Calculated properties

the study of doping limits (r2SCAN, against HSE06's band edges) predicts that GaCd2CuTe4 (I-42m) has an n-type doping limit (E_CBM − EF) of 0.372 eV and a p-type doping limit relative to the valence band maximum of 0.23 eV.